Simulation summary

Crystal; Space group; System; Theory; Result
Cu; Fm-3m; Co-F pair (Co on Cu's site and F on Cu's site), 108-site supercell, 4.05 Å apart, on lattice sites 3.57 Å apart, sharing no host neighbours; r2SCAN; "change in relaxation volume upon pair formation 0.3 Å3; maximum host-atom displacement 0.07 angstrom; Co Bader charge 0.18 e; closest Co-Cu contact 2.52 angstrom; offset Δr(Co) from the lattice site 0.00 angstrom; F Bader charge -0.75 e"
Ru; P63/mmc; Al-F pair (Al on Ru's site and F off-centre on a vacant Ru site), 96-site supercell, 3.19 Å apart, on lattice sites 2.65 Å apart, sharing no host neighbours, F beside 3 Ru; r2SCAN; "change in relaxation volume upon pair formation 0.1 Å3; maximum host-atom displacement 0.06 angstrom; Al Bader charge 1.91 e; closest Al-Ru contact 2.66 angstrom; offset Δr(Al) from the lattice site 0.05 angstrom; F Bader charge -0.68 e"
NiAl; Pm-3m; Ru-O pair (Ru on Ni's site and O off-centre on a vacant Ni site), CsCl type structure, 108-site supercell, 4.04 Å apart, on lattice sites 2.86 Å apart, sharing no host neighbours, O beside 4 Al and 1 Ni; r2SCAN; "change in relaxation volume upon pair formation 0.2 Å3; maximum host-atom displacement 0.28 angstrom; Ru Bader charge -3.40 e; closest Ru-Al contact 2.50 angstrom; offset Δr(Ru) from the lattice site 0.03 angstrom; O Bader charge -1.71 e"
copper dialuminide; I4/mcm; Ti_Al-N_i pair, θ phase structure, 96-site supercell, 3.99 Å apart, sharing no host neighbours, N beside 4 Al; r2SCAN; "change in relaxation volume upon pair formation 0.5 Å3; maximum host-atom displacement 0.17 angstrom; Ti Bader charge 1.10 e; closest Ti-Cu contact 2.61 angstrom; offset Δr(Ti) from the lattice site 0.13 angstrom; N Bader charge -2.42 e"